Simulation summary

zero-bias MIM junction of FE Hf0.5Zr0.5O2(001) (Pca2_1) with Mo(110) on both sides, 8 cation planes thick, ordered alloy, bcc Mo strained to fit the film, abrupt single-domain model, polarization counted from cubic fluorite, with Ti in place of all the outermost cations at its top interface, polarized toward the top interface, at the interface that the polarization points away from by r2SCAN+rVV10 (remark: not checked against measurements) => area-normalised count of contacts from film hafnium to electrode molybdenum 12.6 per nm², smallest interatomic separation between film-side Hf and electrode-side Mo 2.96 Å, avg. contact length, film Hf to electrode Mo 3.43 Å